{"compound": "amorphous InGaZnO4 of low density (4.75 g/cm³)", "system": "O atom (bonded to 2 Ga and 1 Zn; 2.75 Å from the defect) at an O vacancy holding two H (charge +2; as one H on metal and a hydroxyl; the missing O was bonded to 1 Ga and 2 Zn; nearest metals Ga at 1.8 Å, Zn at 2.5 Å, Zn at 2.8 Å, In at 3.1 Å and Ga at 3.7 Å)", "method": "HSE06 on r²SCAN geometries", "remark": "such values missed their lab check; a learned potential made the glass", "quadrupole coupling C_Q of ¹⁷O [MHz]": 5.74}
{"compound": "a-InGaZnO (In:Ga:Zn = 10:1:1)", "system": "O atom (bonded to 4 In at 2.10 to 2.27 Å), defect-free, quenched sample 2", "method": "HSE06 on r²SCAN geometries", "remark": "such values missed their lab check; a learned potential made the glass", "quadrupole coupling C_Q of ¹⁷O [MHz]": -2.47}
{"compound": "a-InGaZnO (In:Ga:Zn = 2:1:1)", "system": "O atom (bonded to 2 In, 1 Ga and 1 Zn; 3.63 Å from the defect) at interstitial H (charge -1; as a hydroxyl; nearest metals Zn at 2.1 Å, Zn at 2.3 Å, Ga at 2.3 Å, In at 2.7 Å and In at 3.0 Å)", "method": "r²SCAN", "remark": "such values missed their lab check; a learned potential made the glass; it may ionize in a larger cell; metals trap two of the electrons, and in HSE06 such forms are almost never as stable as charge +1", "quadrupole coupling C_Q of ¹⁷O [MHz]": -2.37, "field-gradient asymmetry η": 0.79}
{"compound": "a-InGaZnO (In:Ga:Zn = 4:2:3)", "system": "O atom (bonded to 2 In and 2 Ga; 3.57 Å from the defect) at an O vacancy holding two H (charge +2; as one H on metal and a hydroxyl; the missing O was bonded to 4 In; nearest metals In at 2.1 Å, In at 2.3 Å, In at 2.6 Å, In at 2.6 Å and In at 3.3 Å)", "method": "LAK on r²SCAN geometries", "remark": "such values missed their lab check; a learned potential made the glass", "quadrupole coupling C_Q of ¹⁷O [MHz]": 1.82}
{"compound": "a-InGaZnO (In:Ga:Zn = 5:1:3)", "system": "O atom (bonded to 3 In and 1 Zn at 2.01 to 2.44 Å), defect-free, quenched sample 3", "method": "r²SCAN with semicore states", "remark": "such values missed their lab check; a learned potential made the glass", "quadrupole coupling C_Q of ¹⁷O [MHz]": -2.57}
{"compound": "amorphous InZnO_x (In/Zn = 1/3)", "system": "O atom (bonded to 1 In and 2 Zn at 1.98 to 2.08 Å), defect-free, quenched sample 1", "method": "r²SCAN", "remark": "such values missed their lab check; a learned potential made the glass", "quadrupole coupling C_Q of ¹⁷O [MHz]": 2.37, "field-gradient asymmetry η": 0.86}
{"compound": "amorphous InZnO_x (In/Zn = 2/1)", "system": "O atom (bonded to 3 In; 3.81 Å from the defect) at an O vacancy (charge +2; the missing O was bonded to 3 In; nearest metals In at 2.2 Å, In at 2.4 Å, In at 2.6 Å, In at 3.2 Å and Zn at 3.3 Å)", "method": "LAK on r²SCAN geometries", "remark": "such values missed their lab check; a learned potential made the glass", "quadrupole coupling C_Q of ¹⁷O [MHz]": 4.81}
{"compound": "a-InGaZnO (In:Ga:Zn = 3:1:2)", "system": "O atom (bonded to 3 In; 3.11 Å from the defect) at interstitial H (charge -1; as a hydroxyl; nearest metals In at 2.6 Å, In at 2.7 Å, In at 3.0 Å, In at 3.0 Å and In at 3.1 Å)", "method": "LAK on r²SCAN geometries", "remark": "such values missed their lab check; a learned potential made the glass; the structure isn't a minimum in HSE06; it may ionize in a larger cell; metals trap two of the electrons, and in HSE06 such forms are almost never as stable as charge +1; includes a lasting rearrangement of the glass", "quadrupole coupling C_Q of ¹⁷O [MHz]": -5.40}
{"compound": "amorphous InGaO_x (In/Ga = 3/1)", "system": "O atom (bonded to 3 In and 1 Ga; 3.26 Å from the defect) at an O vacancy (charge 0; the missing O was bonded to 2 In and 1 Ga; nearest metals Ga at 1.6 Å, In at 2.2 Å, In at 2.6 Å, Ga at 3.0 Å and In at 3.6 Å)", "method": "LAK on r²SCAN geometries", "remark": "such values missed their lab check; a learned potential made the glass", "quadrupole coupling C_Q of ¹⁷O [MHz]": 4.20}
{"compound": "a-InGaZnO (In:Ga:Zn = 5:1:6)", "system": "O atom (bonded to 2 In and 1 Ga; 3.18 Å from the defect) at an O vacancy holding one H (charge -1; as H on metal; the missing O was bonded to 1 In, 1 Ga and 1 Zn; nearest metals In at 1.7 Å, In at 2.0 Å, In at 2.3 Å, Zn at 2.3 Å and Zn at 3.7 Å)", "method": "r²SCAN", "remark": "such values missed their lab check; a learned potential made the glass; the structure isn't a minimum in HSE06; metals trap two of the electrons, and in HSE06 such forms are almost never as stable as charge +1", "quadrupole coupling C_Q of ¹⁷O [MHz]": 3.79, "field-gradient asymmetry η": 0.49}
{"compound": "amorphous In-Ga-Zn oxide (In:Ga:Zn = 1:1:2)", "system": "O atom (bonded to 1 In, 1 Ga and 1 Zn at 1.83 to 2.03 Å), defect-free, quenched sample 6", "method": "LAK on r²SCAN geometries", "remark": "such values missed their lab check; a learned potential made the glass", "quadrupole coupling C_Q of ¹⁷O [MHz]": 4.73}
{"compound": "a-InGaZnO (In:Ga:Zn = 3:1:1)", "system": "O atom (bonded to 1 In, 1 Ga and 2 Zn; 2.85 Å from the defect) at an O vacancy (charge 0; the missing O was bonded to 3 In and 1 Ga; nearest metals Ga at 1.6 Å, In at 1.8 Å, In at 2.4 Å, In at 2.7 Å and In at 3.4 Å)", "method": "r²SCAN", "remark": "such values missed their lab check; a learned potential made the glass", "quadrupole coupling C_Q of ¹⁷O [MHz]": -2.43, "field-gradient asymmetry η": 0.10}
{"compound": "a-InGaZnO (In:Ga:Zn = 1:3:2)", "system": "O atom (bonded to 1 In and 2 Ga; 2.46 Å from the defect) at an O vacancy (charge 0; the missing O was bonded to 2 In and 1 Ga; nearest metals In at 1.6 Å, Ga at 1.9 Å, In at 2.0 Å, Ga at 3.2 Å and Ga at 3.2 Å)", "method": "r²SCAN", "remark": "such values missed their lab check; a learned potential made the glass", "quadrupole coupling C_Q of ¹⁷O [MHz]": 5.47, "field-gradient asymmetry η": 0.64}
{"compound": "a-InGaZnO (In:Ga:Zn = 1:2:1)", "system": "O atom (bonded to 2 Ga and 1 Zn at 1.84 to 1.99 Å), defect-free, quenched sample 1", "method": "HSE06 on r²SCAN geometries", "remark": "such values missed their lab check; a learned potential made the glass", "quadrupole coupling C_Q of ¹⁷O [MHz]": 5.38}